Simulation summary

[a mean-field microkinetic model on rev-vdW-DF2 (worse than guessing on published processes)] thermal ALD of Ti5Si3 on Si/Ti-terminated Ti5Si3(0001) from Ti(N(CH3)2)4, then SiCl4, then H2, doses: 10 Pa for 2 s then 100 Pa for 10 s then 100 Pa for 10 s, with 5 s purges (remark: this model missed its lab check; the model has no sink for the precursor's carbon, so any that stays limits growth; some by-products' volatility is assumed; etching; that may be false, as this functional puts deposition too far uphill; the amount may depend on the film's assumed reach): net number of Si atoms deposited per unit area per cycle at 400 °C = -5.6 atoms/nm², net number of Ti atoms deposited per unit area per cycle at 400 °C = -9.4 atoms/nm²
[r2SCAN] F on N's site in a stack of monoclinic HfO2(010) between TiN(001) electrodes with 7.5 more O per nm², in the electrode's outer plane at interface 1, at a site bonded to 5 Ti, 9.4×10¹³ per cm² (remark: one site in one model; includes a wider rearrangement of the stack; only its sign was checked against measurements): electron Schottky barrier shift (positive if the effective work function rises) = 0.06 eV
[r2SCAN] amorphous In-Ga-Zn oxide (In:Ga:Zn = 1:3:2), O atom (bonded to 2 Ga and 1 Zn; 2.76 Å from the defect) (the lower in shift of 2 such) at an O vacancy (charge 0; the missing O was bonded to 1 In and 2 Ga; nearest metals Ga at 1.6 Å, Ga at 1.8 Å, In at 2.5 Å, Ga at 3.0 Å and Zn at 3.2 Å) (remark: not checked against measurements; a learned potential made the glass; with the core hole its sign may differ): O 1s binding energy shift without final-state effects, relative to the O average in the defect-free film = 0.03 eV, initial-state contribution to the O 1s binding energy shift, referenced to the same atom with no defect present = 0.05 eV
[rev-vdW-DF2//r2SCAN+rVV10] Pd(111) slab, initially bare, with O surface coverage of 15.3 atoms per square nanometre, removal of one surface atom as Pd(g), 0.79 nm² slab cell (remark: not checked against measurements; a rebuilt layer, which a real surface needn't reach; an upper bound; its electronic state is in doubt; r2SCAN+rVV10's magnetism here may be an artefact): energy cost of removal at the easiest site found, with any ligands abstracted from the surface = 4.26 eV